| formula | symmetry | functional | remark | result |
|---|---|---|---|---|
| PtAl₇ | P1̄, triclinic | DFT (PBEsol) | - | room-temperature resistivity 12 μΩ cm |
| KLi2VSe4 | I-42m | r2SCAN meta-GGA | doubtful | static dielectric constant ε0 11 |
| Ba₃TiSn₂O₉ | P3̄m1, trigonal | HSE06 hybrid DFT | - | calculated Eg^dir 4.591 eV |
| In₆AlSb₇ | I4̄m2, tetragonal | PET-MAD-S 1.6 (machine-learned potential) | - | lowest optical phonon frequency at Γ (imaginary shown as negative) 30.20 cm-1; mean phonon thermal conductivity κph at a temperature of 300 K 10.15 W m-1 K-1; lattice contribution to the thermal conductivity normal to the c axis at 300 K 11.63 W m-1 K-1; average lattice thermal conductivity of the isotopically pure crystal at 300 K 10.20 W m-1 K-1 |